When PaPdGa5 (space group P4/mmm) is calculated with DFT-r2SCAN, the shear modulus is 67 GPa and the Young's modulus E is 166 GPa.
When Cs2AgLuCl6 (space group Fm-3m) is calculated with r2SCAN+rVV10, the shear modulus is 13 GPa and the Young's modulus E is 33 GPa.
We ran DFT-r2SCAN on Li2NbNi5Sb2 (space group I4/mmm) and found that its shear modulus is 27 GPa and its Young's modulus E is 71 GPa.
We ran DFT-r2SCAN on NbRh3Ga2 (space group P2_1/m) and found that its shear modulus is 74 GPa and its Young's modulus E is 200 GPa.
When V10Re3Fe3Sb2 (space group I4/mmm) is calculated with DFT-r2SCAN, the shear modulus is 78 GPa and the Young's modulus E is 197 GPa.
When NaSc7Ta4WC9F6 (space group Cm) is calculated with DFT-r2SCAN, the shear modulus is 56 GPa and the Young's modulus E is 140 GPa.
We ran DFT-r2SCAN on Li2CaGeO4 (space group I-42m) and found that its shear modulus is 51 GPa and its Young's modulus E is 130 GPa.
We ran r2SCAN+U on CaTi2O4 (space group Cmcm) and found that its shear modulus is 98 GPa and its Young's modulus E is 247 GPa.
We ran DFT-r2SCAN on Sc3SeS2 (space group Immm) and found that its shear modulus is 54 GPa and its Young's modulus E is 138 GPa.
When PdBi (space group P6_3/mmc) is calculated with r2SCAN+rVV10, the shear modulus is 27 GPa and the Young's modulus E is 74 GPa.
When Mg4Co2Rh5P6 (space group I4/mmm) is calculated with DFT-r2SCAN, the shear modulus is 90 GPa and the Young's modulus E is 229 GPa.
We ran r2SCAN+rVV10 on Sc3Zr5N8 (space group R-3m) and found that its shear modulus is 177 GPa and its Young's modulus E is 429 GPa.